Relaxed structures from a DFT study of Sn(NMe2)4 adsorbed on hydroxylated wurtzite ZnO(10-10), with 3.0 terminal OH, 3.0 bridging OH and 3.0 H2O per nm²

They can include metastable forms and reference structures, such as a clean host or a free molecule. Learned potentials proposed many of the starting structures, and made any amorphous part.

A slab (C8H56N4O80SnZn64), relaxed in r2SCAN+rVV10 with the first 88 atoms held:
213
Lattice="12.9027 0 0 0 10.3924 0 0 0 38" pbc="T T F"
H 1.854 4.167 5.003
H 8.318 4.17 5.008
H 1.847 9.373 5
H 8.319 9.37 5.009
H 6.069 4.037 5.57
H 12.515 4.037 5.569
H 6.075 9.238 5.571
H 12.517 9.236 5.568
O 1.286 4.003 5.761
O 5.088 4.026 5.765
O 7.744 4.007 5.762
O 11.533 4.026 5.764
O 1.282 9.206 5.76
O 5.092 9.226 5.764
O 7.747 9.205 5.763
O 11.533 9.224 5.76
H 4.942 3.122 6.176
H 11.389 3.121 6.174
H 4.946 8.321 6.171
H 11.388 8.32 6.169
H 1.544 2.453 6.562
H 7.999 2.456 6.565
H 1.546 7.647 6.561
H 8.002 7.651 6.565
O 4.84 1.925 7.349
O 11.291 1.925 7.347
Zn 1.596 5.087 7.326
Zn 8.048 5.091 7.327
O 4.841 7.121 7.347
O 11.292 7.121 7.347
Zn 1.595 10.286 7.326
Zn 8.048 10.287 7.33
Zn 4.858 0.016 7.388
Zn 11.307 0.016 7.384
O 1.598 1.899 7.387
O 8.049 1.902 7.389
Zn 4.857 5.213 7.388
Zn 11.308 5.212 7.388
O 1.599 7.095 7.386
O 8.051 7.097 7.39
Zn 3.285 2.573 8.286
Zn 6.37 2.577 8.334
Zn 9.738 2.574 8.288
Zn 12.822 2.575 8.333
O 3.223 4.545 8.29
O 9.675 4.546 8.292
Zn 3.287 7.769 8.285
Zn 6.372 7.772 8.333
Zn 9.739 7.77 8.288
Zn 12.823 7.772 8.332
O 3.223 9.742 8.289
O 9.676 9.742 8.292
O 0.008 4.541 8.365
O 6.46 4.542 8.366
O 0.007 9.737 8.365
O 6.46 9.737 8.367
O 3.217 1.942 10.145
O 9.669 1.943 10.146
O 3.217 7.139 10.144
O 9.669 7.139 10.147
O 0 1.941 10.18
O 6.451 1.942 10.181
Zn 0.002 5.164 10.217
Zn 3.221 5.161 10.169
Zn 6.453 5.164 10.218
Zn 9.673 5.161 10.171
O 0 7.138 10.18
O 6.451 7.138 10.181
Zn 0.001 10.359 10.217
Zn 3.221 10.357 10.169
Zn 6.452 10.36 10.218
Zn 9.673 10.357 10.171
Zn 1.617 2.58 11.08
Zn 4.825 2.575 11.082
Zn 8.068 2.58 11.08
Zn 11.278 2.576 11.082
O 1.624 4.546 11.136
O 4.824 4.545 11.131
O 8.075 4.546 11.136
O 11.277 4.545 11.132
Zn 1.617 7.777 11.079
Zn 4.826 7.771 11.081
Zn 8.068 7.777 11.08
Zn 11.279 7.772 11.082
O 1.623 9.742 11.136
O 4.824 9.74 11.131
O 8.075 9.743 11.136
O 11.276 9.74 11.132
O 8.05 7.156 12.944
O 1.606 1.963 12.953
O 4.838 1.964 12.96
O 8.045 1.964 12.952
O 11.291 1.957 12.954
Zn 1.62 5.194 12.989
Zn 4.839 5.178 12.992
Zn 8.047 5.188 12.99
Zn 11.288 5.188 12.978
O 1.613 7.162 12.96
O 4.829 7.152 12.959
O 11.296 7.158 12.956
Zn 1.617 10.385 12.988
Zn 4.837 10.383 12.982
Zn 8.056 10.389 12.986
Zn 11.288 10.378 12.982
Zn 3.22 2.601 13.883
Zn 6.447 2.583 13.922
Zn 9.665 2.581 13.871
Zn 12.901 2.576 13.901
O 0.004 4.554 13.909
O 3.218 4.575 13.937
O 6.451 4.558 13.937
O 9.671 4.552 13.891
Zn 0.005 7.78 13.904
Zn 3.225 7.762 13.923
Zn 6.444 7.777 13.903
Zn 9.662 7.781 13.866
O 3.224 9.736 13.899
O 0.003 9.756 13.917
O 6.451 9.756 13.917
O 9.669 9.753 13.901
O 3.206 1.944 15.72
O 9.66 1.962 15.722
Zn 9.73 5.186 15.73
Zn 12.822 5.195 15.748
O 9.666 7.15 15.712
Zn 3.307 10.367 15.737
Zn 9.74 10.389 15.745
O 6.456 1.944 15.791
O 12.891 1.967 15.781
Zn 3.334 5.215 15.798
Zn 6.367 5.208 15.808
O 0 7.16 15.783
O 3.213 7.175 15.803
O 6.461 7.171 15.761
Zn 6.389 10.363 15.781
Zn 12.83 10.383 15.771
Zn 1.62 2.494 16.735
Zn 4.821 2.615 16.685
Zn 11.264 2.63 16.69
O 1.607 4.521 16.684
O 4.84 4.506 16.73
O 8.071 4.515 16.691
O 11.28 4.543 16.713
Zn 11.258 7.836 16.662
O 1.615 9.721 16.676
O 4.835 9.746 16.739
O 8.075 9.698 16.695
O 11.28 9.742 16.723
Zn 8.068 2.51 16.76
Zn 1.623 7.712 16.774
Zn 8.066 7.68 16.759
Zn 4.866 7.82 16.816
H 1.581 4.975 17.548
H 8.142 5.079 17.509
H 8.124 10.247 17.52
H 1.652 10.321 17.477
H 11.175 5.676 17.81
H 4.716 0.521 17.859
H 11.188 0.549 17.909
H 4.894 5.873 18.123
O 1.88 1.378 18.297
O 4.574 1.418 18.311
O 8.401 1.438 18.33
O 11.045 1.452 18.322
O 8.428 6.618 18.326
O 11.092 6.58 18.274
O 4.939 6.799 18.424
H 3.597 1.434 18.498
H 10.059 1.465 18.512
H 10.127 6.628 18.532
H 0.291 6.807 18.524
O 1.262 6.863 18.518
H 0.266 4.136 18.948
H 1.26 1.531 19.016
H 2.904 4.249 19.049
H 7.741 6.711 18.994
H 7.839 1.61 19.09
H 0.397 9.178 19.081
H 2.714 9.182 19.058
H 11.581 8.876 19.358
H 3.936 7.189 19.486
H 4.31 9.517 19.747
C 12.536 9.104 19.855
C 3.324 9.096 19.956
C 0.315 4.131 20.054
C 2.726 4.149 20.137
N 3.454 7.676 20.332
H 12.425 10.101 20.31
H 0.254 3.08 20.372
H 2.729 3.073 20.358
H 12.312 4.629 20.412
H 3.593 4.586 20.641
N 1.498 4.749 20.613
Sn 1.499 6.79 20.796
H 2.852 9.669 20.758
N 12.881 8.124 20.855
H 5.387 7.901 21.116
C 4.414 7.527 21.442
H 10.888 7.672 21.395
H 4.513 6.475 21.708
C 11.841 7.981 21.852
H 4.08 8.078 22.319
H 11.661 8.934 22.372
H 12.124 7.242 22.602
N 1.751 6.791 22.834
H 2.283 4.778 22.972
H 1.321 8.834 23.009
C 2.312 5.688 23.571
C 1.712 8.007 23.606
H 3.356 5.874 23.883
H 2.707 8.301 23.989
H 1.74 5.5 24.493
H 1.063 7.9 24.489

A slab (C8H56N4O80SnZn64), relaxed in r2SCAN+rVV10 with the first 88 atoms held:
213
Lattice="12.9027 0 0 0 10.3924 0 0 0 38" pbc="T T F"
H 1.854 4.167 5.003
H 8.318 4.17 5.008
H 1.847 9.373 5
H 8.319 9.37 5.009
H 6.069 4.037 5.57
H 12.515 4.037 5.569
H 6.075 9.238 5.571
H 12.517 9.236 5.568
O 1.286 4.003 5.761
O 5.088 4.026 5.765
O 7.744 4.007 5.762
O 11.533 4.026 5.764
O 1.282 9.206 5.76
O 5.092 9.226 5.764
O 7.747 9.205 5.763
O 11.533 9.224 5.76
H 4.942 3.122 6.176
H 11.389 3.121 6.174
H 4.946 8.321 6.171
H 11.388 8.32 6.169
H 1.544 2.453 6.562
H 7.999 2.456 6.565
H 1.546 7.647 6.561
H 8.002 7.651 6.565
O 4.84 1.925 7.349
O 11.291 1.925 7.347
Zn 1.596 5.087 7.326
Zn 8.048 5.091 7.327
O 4.841 7.121 7.347
O 11.292 7.121 7.347
Zn 1.595 10.286 7.326
Zn 8.048 10.287 7.33
Zn 4.858 0.016 7.388
Zn 11.307 0.016 7.384
O 1.598 1.899 7.387
O 8.049 1.902 7.389
Zn 4.857 5.213 7.388
Zn 11.308 5.212 7.388
O 1.599 7.095 7.386
O 8.051 7.097 7.39
Zn 3.285 2.573 8.286
Zn 6.37 2.577 8.334
Zn 9.738 2.574 8.288
Zn 12.822 2.575 8.333
O 3.223 4.545 8.29
O 9.675 4.546 8.292
Zn 3.287 7.769 8.285
Zn 6.372 7.772 8.333
Zn 9.739 7.77 8.288
Zn 12.823 7.772 8.332
O 3.223 9.742 8.289
O 9.676 9.742 8.292
O 0.008 4.541 8.365
O 6.46 4.542 8.366
O 0.007 9.737 8.365
O 6.46 9.737 8.367
O 3.217 1.942 10.145
O 9.669 1.943 10.146
O 3.217 7.139 10.144
O 9.669 7.139 10.147
O 0 1.941 10.18
O 6.451 1.942 10.181
Zn 0.002 5.164 10.217
Zn 3.221 5.161 10.169
Zn 6.453 5.164 10.218
Zn 9.673 5.161 10.171
O 0 7.138 10.18
O 6.451 7.138 10.181
Zn 0.001 10.359 10.217
Zn 3.221 10.357 10.169
Zn 6.452 10.36 10.218
Zn 9.673 10.357 10.171
Zn 1.617 2.58 11.08
Zn 4.825 2.575 11.082
Zn 8.068 2.58 11.08
Zn 11.278 2.576 11.082
O 1.624 4.546 11.136
O 4.824 4.545 11.131
O 8.075 4.546 11.136
O 11.277 4.545 11.132
Zn 1.617 7.777 11.079
Zn 4.826 7.771 11.081
Zn 8.068 7.777 11.08
Zn 11.279 7.772 11.082
O 1.623 9.742 11.136
O 4.824 9.74 11.131
O 8.075 9.743 11.136
O 11.276 9.74 11.132
O 1.595 7.161 12.947
O 1.601 1.962 12.95
O 4.842 1.957 12.954
O 8.056 1.961 12.952
O 11.291 1.958 12.956
Zn 1.612 5.194 12.983
Zn 4.84 5.188 12.978
Zn 8.066 5.194 12.988
Zn 11.29 5.187 12.983
O 4.846 7.16 12.956
O 8.063 7.164 12.964
O 11.277 7.16 12.966
Zn 1.607 10.387 12.988
Zn 4.842 10.379 12.983
Zn 8.069 10.382 12.992
Zn 11.284 10.377 12.987
Zn -0.001 2.575 13.911
Zn 3.219 2.583 13.875
Zn 6.45 2.576 13.905
Zn 9.671 2.593 13.877
O 0.006 4.551 13.906
O 3.223 4.555 13.895
O 6.453 4.553 13.908
O 9.675 4.568 13.916
Zn 3.215 7.784 13.867
Zn 6.454 7.781 13.914
Zn 9.668 7.768 13.932
Zn 12.894 7.784 13.905
O 9.674 9.741 13.919
O 0 9.761 13.925
O 3.221 9.755 13.903
O 6.456 9.758 13.925
Zn 3.298 -0.001 15.749
O 3.216 1.964 15.725
O 9.665 1.95 15.718
Zn 3.299 5.192 15.737
O 3.207 7.155 15.711
O 0.006 1.954 15.787
O 6.443 1.961 15.783
Zn 6.373 5.194 15.755
Zn 9.766 5.204 15.768
Zn 12.857 5.202 15.752
O 6.444 7.164 15.788
O 9.658 7.17 15.813
O 12.892 7.171 15.77
Zn 6.385 10.38 15.785
Zn 9.753 10.376 15.764
Zn 12.836 10.374 15.788
Zn 8.069 2.517 16.73
Zn 4.82 2.634 16.701
Zn 11.275 2.622 16.679
O 1.623 4.516 16.681
O 4.834 4.545 16.723
O 8.07 4.522 16.654
O 11.314 4.527 16.693
Zn 1.612 7.693 16.747
Zn 4.807 7.838 16.679
O 1.623 9.705 16.693
O 4.831 9.744 16.733
O 8.067 9.699 16.7
Zn 1.624 2.512 16.759
Zn 8.055 7.679 16.829
Zn 11.285 7.836 16.778
O 11.29 9.746 16.756
H 1.675 5.087 17.497
H 8.039 5.085 17.477
H 8.109 10.249 17.522
H 1.673 10.254 17.518
H 11.453 5.714 17.825
H 4.742 0.544 17.913
H 11.176 0.556 17.922
H 4.698 5.732 17.871
O 1.943 1.435 18.327
O 4.598 1.447 18.326
O 8.383 1.49 18.322
O 11.029 1.465 18.325
O 1.924 6.61 18.312
O 4.567 6.638 18.29
O 11.46 6.594 18.307
O 7.876 6.526 18.404
H 3.615 1.46 18.519
H 10.042 1.489 18.503
H 3.591 6.659 18.511
H 6.929 6.463 18.623
H 9.425 8.913 18.881
H 9.45 4.221 19.02
H 1.26 6.724 18.998
H 1.376 1.597 19.085
H 7.798 1.658 19.066
H 10.809 6.403 19.129
H 6.824 9.023 19.07
H 7.226 4.047 19.203
H 5.479 4.016 19.457
H 11.093 4.009 19.623
C 10.086 4.341 19.899
C 6.447 4.163 19.959
C 9.389 9.111 19.972
H 9.414 10.2 20.093
C 6.991 9.146 20.157
N 10.122 5.748 20.312
H 10.312 8.708 20.399
H 6.978 10.225 20.362
N 6.505 5.468 20.577
N 8.228 8.564 20.638
H 6.556 3.335 20.684
H 9.722 3.67 20.689
H 6.131 8.704 20.667
Sn 8.231 6.532 20.836
H 4.474 5.614 21.045
H 12.071 5.619 21.077
C 11.071 5.91 21.419
C 5.448 5.639 21.553
H 11.11 6.951 21.741
H 5.542 6.595 22.069
H 5.443 4.851 22.323
H 10.815 5.298 22.292
H 7.722 4.443 22.895
N 8.281 6.463 22.885
H 8.982 8.41 23.147
C 8.179 5.189 23.552
C 8.923 7.468 23.695
H 9.157 4.791 23.879
H 9.943 7.18 24.01
H 7.552 5.26 24.454
H 8.35 7.651 24.617

A slab (C8H56N4O80SnZn64), relaxed in r2SCAN+rVV10 with the first 88 atoms held:
213
Lattice="12.9027 0 0 0 10.3924 0 0 0 38" pbc="T T F"
H 1.854 4.167 5.003
H 8.318 4.17 5.008
H 1.847 9.373 5
H 8.319 9.37 5.009
H 6.069 4.037 5.57
H 12.515 4.037 5.569
H 6.075 9.238 5.571
H 12.517 9.236 5.568
O 1.286 4.003 5.761
O 5.088 4.026 5.765
O 7.744 4.007 5.762
O 11.533 4.026 5.764
O 1.282 9.206 5.76
O 5.092 9.226 5.764
O 7.747 9.205 5.763
O 11.533 9.224 5.76
H 4.942 3.122 6.176
H 11.389 3.121 6.174
H 4.946 8.321 6.171
H 11.388 8.32 6.169
H 1.544 2.453 6.562
H 7.999 2.456 6.565
H 1.546 7.647 6.561
H 8.002 7.651 6.565
O 4.84 1.925 7.349
O 11.291 1.925 7.347
Zn 1.596 5.087 7.326
Zn 8.048 5.091 7.327
O 4.841 7.121 7.347
O 11.292 7.121 7.347
Zn 1.595 10.286 7.326
Zn 8.048 10.287 7.33
Zn 4.858 0.016 7.388
Zn 11.307 0.016 7.384
O 1.598 1.899 7.387
O 8.049 1.902 7.389
Zn 4.857 5.213 7.388
Zn 11.308 5.212 7.388
O 1.599 7.095 7.386
O 8.051 7.097 7.39
Zn 3.285 2.573 8.286
Zn 6.37 2.577 8.334
Zn 9.738 2.574 8.288
Zn 12.822 2.575 8.333
O 3.223 4.545 8.29
O 9.675 4.546 8.292
Zn 3.287 7.769 8.285
Zn 6.372 7.772 8.333
Zn 9.739 7.77 8.288
Zn 12.823 7.772 8.332
O 3.223 9.742 8.289
O 9.676 9.742 8.292
O 0.008 4.541 8.365
O 6.46 4.542 8.366
O 0.007 9.737 8.365
O 6.46 9.737 8.367
O 3.217 1.942 10.145
O 9.669 1.943 10.146
O 3.217 7.139 10.144
O 9.669 7.139 10.147
O 0 1.941 10.18
O 6.451 1.942 10.181
Zn 0.002 5.164 10.217
Zn 3.221 5.161 10.169
Zn 6.453 5.164 10.218
Zn 9.673 5.161 10.171
O 0 7.138 10.18
O 6.451 7.138 10.181
Zn 0.001 10.359 10.217
Zn 3.221 10.357 10.169
Zn 6.452 10.36 10.218
Zn 9.673 10.357 10.171
Zn 1.617 2.58 11.08
Zn 4.825 2.575 11.082
Zn 8.068 2.58 11.08
Zn 11.278 2.576 11.082
O 1.624 4.546 11.136
O 4.824 4.545 11.131
O 8.075 4.546 11.136
O 11.277 4.545 11.132
Zn 1.617 7.777 11.079
Zn 4.826 7.771 11.081
Zn 8.068 7.777 11.08
Zn 11.279 7.772 11.082
O 1.623 9.742 11.136
O 4.824 9.74 11.131
O 8.075 9.743 11.136
O 11.276 9.74 11.132
O 1.604 1.96 12.947
O 4.847 1.958 12.956
O 8.04 1.962 12.952
O 11.293 1.959 12.953
Zn 1.611 5.192 12.988
Zn 4.843 5.184 12.984
Zn 8.053 5.191 12.988
Zn 11.292 5.187 12.982
O 1.599 7.16 12.952
O 4.843 7.157 12.958
O 8.047 7.16 12.955
O 11.294 7.158 12.958
Zn 1.613 10.384 12.99
Zn 4.841 10.377 12.986
Zn 8.054 10.385 12.99
Zn 11.292 10.379 12.984
Zn 0.005 2.584 13.897
Zn 3.221 2.583 13.875
Zn 6.445 2.575 13.93
Zn 9.663 2.586 13.859
O 0.001 4.561 13.924
O 3.223 4.556 13.9
O 6.453 4.554 13.932
O 9.671 4.559 13.9
Zn -0.001 7.776 13.917
Zn 3.218 7.778 13.882
Zn 6.447 7.778 13.922
Zn 9.668 7.779 13.877
O 0.003 9.752 13.921
O 3.223 9.75 13.907
O 6.452 9.756 13.937
O 9.67 9.751 13.9
O 3.214 1.959 15.716
O 9.654 1.962 15.705
Zn 3.301 5.187 15.748
Zn 9.747 5.196 15.742
O 3.206 7.151 15.729
O 9.668 7.16 15.73
Zn 9.742 10.388 15.743
O 0.003 1.963 15.768
O 6.445 1.966 15.815
Zn 6.376 5.181 15.791
Zn 12.84 5.196 15.78
O 6.445 7.153 15.799
O 12.897 7.167 15.798
Zn 3.297 10.386 15.757
Zn 6.374 10.384 15.801
Zn 12.85 10.381 15.78
Zn 11.274 2.633 16.628
Zn 4.802 2.623 16.724
O 1.618 4.509 16.679
O 4.829 4.536 16.741
O 8.072 4.518 16.697
O 11.283 4.542 16.726
Zn 4.811 7.826 16.704
Zn 11.271 7.842 16.706
O 1.618 9.713 16.695
O 4.828 9.732 16.741
O 8.067 9.699 16.691
O 11.285 9.755 16.726
Zn 1.624 2.496 16.766
Zn 8.07 2.516 16.768
Zn 1.622 7.716 16.772
Zn 8.072 7.696 16.762
H 1.662 5.063 17.502
H 8.123 5.075 17.519
H 8.128 10.23 17.526
H 1.661 10.303 17.511
H 11.234 0.572 17.895
H 4.723 5.731 17.912
H 11.184 5.731 17.882
H 4.689 0.556 17.962
O 1.875 1.378 18.301
O 8.472 1.386 18.274
H 9.957 1.422 18.314
O 4.5 1.458 18.343
O 11.005 1.47 18.289
O 1.913 6.614 18.329
O 4.578 6.634 18.326
O 8.389 6.621 18.334
O 11.046 6.627 18.316
H 3.501 1.444 18.493
H 3.598 6.648 18.521
H 10.064 6.645 18.511
H 12.422 3.748 18.921
H 12.555 9.4 18.945
H 1.247 1.584 19.035
H 10.177 3.783 19.122
H 1.339 6.787 19.08
H 7.817 6.792 19.087
H 10.007 9.319 19.074
H 8.405 1.688 19.196
H 1.19 4.014 19.444
H 8.548 4.081 19.735
C 0.187 3.724 19.785
C 9.571 3.809 20.03
C 12.526 9.321 20.048
C 10.121 9.291 20.173
H 12.561 8.25 20.293
N 0.249 2.386 20.363
H 0.532 9.788 20.436
H 12.756 4.501 20.493
H 10.102 8.235 20.47
H 9.245 9.78 20.608
N 11.343 9.912 20.641
N 9.558 2.513 20.697
H 9.947 4.63 20.663
Sn 11.356 1.521 20.978
H 2.236 2.561 21.005
C 1.247 2.355 21.434
H 7.639 2.708 21.511
H 1.284 1.37 21.902
C 8.668 2.539 21.854
H 1.063 3.096 22.224
H 8.703 1.592 22.39
H 8.908 3.336 22.572
N 11.449 1.516 23.015
H 11.182 3.598 23.077
H 11.939 9.889 23.197
C 11.505 2.773 23.72
C 11.989 0.418 23.779
H 0.136 0.584 24.079
H 12.52 3.015 24.08
H 10.846 2.77 24.602
H 11.414 0.266 24.705
